PBE0 run on monoclinic HfO2 [P21/c], Ba on Hf's site next to N on O's site finished: binding energy (isolated defects minus complex) for Ba_Hf (q = -2) + N_O (q = +1) -> (Ba_Hf-N_O) (q = -1) = 2.10 eV, binding energy (isolated defects minus complex) for Ba_Hf (q = -2) + N_O (q = -1) -> (Ba_Hf-N_O) (q = -3) = -0.88 eV
HSE06 run on α-alumina, complex of a vacancy on the oxygen sublattice and a silicon substitutional on aluminum (V_O–Si_Al) (remark: Si_Al–v_O can rearrange into a lower defect; some electrons of Si_Al(-2) may be the host's own) finished: binding energy (isolated defects minus complex) for Si_Al (q = -2) + V_O (q = 0) -> (Si_Al-V_O) (q = -2) = 2.61 eV